{"formula": "hafnon (hafnium silicate)", "case": "Mn_{Hf} defect, charge +1, spin 2, about Cs symmetry, nucleus: Mn with 6 O at 1.89 to 2.10 Å, part of the defect and with the most spin", "xc": "PBEsol on HSE06 geometries", "remark": "not checked against measurements; the ground state is unsure", "e²Qq/h (⁵⁵Mn) [MHz]": -32.4}
{"formula": "Al3Sc (scandium trialuminide)", "sg": "Pm-3m, #221", "case": "Cd diffusion by exchange with a vacancy, replacing aluminum, with an aluminum-site vacancy as its partner", "xc": "PBEsol on r²SCAN geometries", "remark": "the same calculation in r2SCAN missed its lab check", "Q at fixed vacancy concentration [eV]": 0.99}
{"formula": "Pd (palladium)", "sg": "Fm-3m, #225", "case": "P–vacancy complex, exposed to PH3 and H2 at 1 bar each, equilibrium vacancy population, compound formation suppressed", "xc": "r²SCAN+rVV10 on rescaled r²SCAN geometries", "remark": "not checked against measurements; run without spin, though r2SCAN would give the crystal moments; beyond the dilute limit, so only a formal value", "base-10 logarithm of the solid solubility of phosphorus at 100 °C in atoms per matrix atom": 19.0, "base-10 logarithm of the solid solubility of phosphorus at 400 °C in atoms per matrix atom": 11.6, "base-10 logarithm of the solid solubility of phosphorus at 800 °C in atoms per matrix atom": 8.3}
{"formula": "SiH2Cl2 adsorbed on Si-terminated IrSi(011) (axes b < a < c) with 8.9 Cl per nm² adsorbed beforehand", "case": "slab cell with a surface area of 1.57 nm²", "xc": "optB88-vdW//rev-vdW-DF2", "remark": "the same calculation in rev-vdW-DF2 missed its lab check on clean surfaces; an adsorbed state may be short-lived", "adsorption energy difference from the bare surface (positive if weaker) [eV]": 0.06}
{"formula": "InGaZnO4", "sg": "P2/m", "case": "N on O's site next to Sn on Ga's site, with its cations ordered, on the O site with 2 Ga + 2 Zn neighbours at a mean 2.03 Å, net spin 1 μB at charge +3 and 0 μB at charge +2", "xc": "HISS", "remark": "one charge is never the lowest (negative U); the pair isn't bound at some charges", "total mass-weighted distortion ΔQ (+3/+2) [amu^½ Å]": 3.54, "maximum displacement of any atom between the q = +3 and q = +2 geometries [Å]": 0.28}
{"formula": "adsorbed CO on Hf/N-terminated HfN(100)", "xc": "detailed balance with unit sticking on optB88-vdW//rev-vdW-DF2", "remark": "the same calculation in rev-vdW-DF2 missed its lab check on binding energies", "base-10 logarithm of the desorption rate constant in s⁻¹ at 200 °C": 3.0, "base-10 logarithm of the desorption rate constant in s⁻¹ at 300 °C": 5.1, "base-10 logarithm of the desorption rate constant in s⁻¹ at 400 °C": 6.5}
{"formula": "reaction Zr(CH3O)* → Zr* + CH3O* on Al-terminated D023-ZrAl3(110)", "xc": "r²SCAN+rVV10//rev-vdW-DF2", "remark": "this method puts whole depositions too far uphill", "energy of reaction with all species adsorbed separately [eV]": 0.41}
{"formula": "a single Nb adatom on monolayer 1T-SnS2", "xc": "transition-state theory on r²SCAN+rVV10", "remark": "this method missed its lab check on barriers; a lower route may have been missed", "hop frequency per pathway in the easiest direction at 25 °C [s⁻¹]": 3.5e-07, "hop frequency per pathway in the easiest direction at 100 °C [s⁻¹]": 0.0027, "hop frequency per pathway in the easiest direction at 250 °C [s⁻¹]": 71, "hop frequency per pathway in the easiest direction at 400 °C [s⁻¹]": 20000}
{"formula": "Mo3Si", "sg": "Pm-3n", "case": "Br trapped at a vacancy of Si, Br next to 12 Mo, including the vacancy's formation, Br taken from Br2 gas, removed Si referred to the pure element", "xc": "RPBE on rescaled r²SCAN geometries", "remark": "not checked against measurements", "solution energy E_sol excluding zero-point energy [eV]": 5.59, "solution energy E_sol with r²SCAN ZPE [eV]": 5.60}
{"formula": "α-cristobalite SiO2(101) with 4.9 single silanols per nm²", "case": "band of the bend of OH bonded to Hf and Si (mixed with the Si-O stretch of OH bonded to Si; bend of OH bonded to Si; 2 modes per cell) at the reacting site before the step Hf-O-H* + SiH3(NiPr2) → Hf-O-SiH3* + HNiPr2 (earlier: HfCl4 binds at O-H and loses Cl as HCl, then H2O replaces the grafted group's Cl with OH, releasing HCl (three times)), 1.6 nm² cell", "xc": "rev-vdW-DF2", "remark": "such values missed their lab check in r2SCAN+rVV10", "mean harmonic wavenumber weighted by IR intensity [1/cm]": 981}
{"formula": "MoCl5 on the (321) surface of molybdenum precovered with 16.2 boron atoms per nm²", "case": "slab cell with a surface area of 1.11 nm²", "xc": "rev-vdW-DF2", "remark": "this method missed its lab check on clean surfaces; it may split as it lands; an adsorbed state may be short-lived; the search may have missed a lower arrangement of the layer; the clean surface was searched harder than the layer", "adsorption energy difference from the bare surface (positive if weaker) [eV]": 2.79}
{"formula": "NiSi2", "case": "(375) surface, fluorite structure, unreconstructed, terrace ending in a whole Si-Ni-Si layer, vicinal to (111), third lowest-energy edge termination in PBEsol at midway chemical potentials, whose least coordinated atom is Ni with 4 neighbours, with 1 fewer Si atom per period than the crystal and its terraces would have", "xc": "LDA on rescaled PBEsol geometries", "remark": "not checked against measurements", "surface energy (chemical potentials midway between the pure elements' limits) [J m-2]": 1.6}
{"formula": "diamond-cubic Ge", "sg": "Fd-3m", "case": "Al on Ge's site next to interstitial O, at the measured lattice, charge -1, Cs symmetry, atom: the defect's Al, with 1 O and 3 Ge as neighbours", "xc": "r2SCAN meta-GGA", "largest eigenvalue of the on-site force-constant matrix (all other atoms held fixed) [eV/Å²]": 28.5, "on-site force constant along the intermediate principal axis (all other atoms fixed) [eV/Å²]": 11.9, "minimum principal value of the onsite force-constant tensor Φ_ii (all other atoms clamped) [eV/Å²]": 11.9}
{"formula": "AlGa7As8", "sg": "F-43m, #216", "case": "Ge_{As} defect, ordered alloy, 16e site, CN = 4 (Ga), mean bond 2.46 Å", "xc": "DD-RSH-CAM", "remark": "this method missed its lab check", "maximum stable charge state [e]": 0.00, "lowest thermodynamically stable charge state [e]": -1}
{"formula": "gaseous WCl5(py)", "case": "name: pentachloro(pyridine)tungsten", "xc": "G0W0@ωB97X-D3(BJ)//ωB97X-D3(BJ)", "remark": "not checked against measurements", "BE of occupied level 1 (levels counted from the highest, degeneracies grouped) [eV]": 8.1, "BE of occupied level 2 (levels counted from the highest, degeneracies grouped) [eV]": 10.4, "BE of occupied level 3 (levels counted from the highest, degeneracies grouped) [eV]": 10.6, "BE of occupied level 4 (levels counted from the highest, degeneracies grouped) [eV]": 10.8, "BE of occupied level 5 (levels counted from the highest, degeneracies grouped) [eV]": 11.0, "BE of occupied level 6 (levels counted from the highest, degeneracies grouped) [eV]": 11.4}
{"formula": "bare Cu(111)", "case": "surface Cu atom (bonded to 9 Cu, and to Sn of the adsorbate; 0.2 Å below the adsorbate-free surface's top heavy atom) beside intact adsorbed Sn(OMe)4, coverage 1.14 per nm²", "xc": "r²SCAN+rVV10", "remark": "partly dissociated, with a bond stretched by over 18%", "length of the shortest copper–copper bond [Å]": 2.37, "longest Cu-Cu bond distance [Å]": 2.67, "length of the Cu-Sn bond to the adsorbed species [Å]": 2.45}